Simulation summary

Crystal; System; Functional; Remark; Electron affinity from the bulk CBM, averaged over both surfaces [eV]
M-phase (P21/c) HfO2 (010) film with 6 layers of metal ions and vacuum on both sides; surface loading of 1 HF for every 26 Å² of each face; r2SCAN+rVV10; "not checked against measurements; sensitive to the arrangement of H; the k-mesh can miss a band edge"; 3.32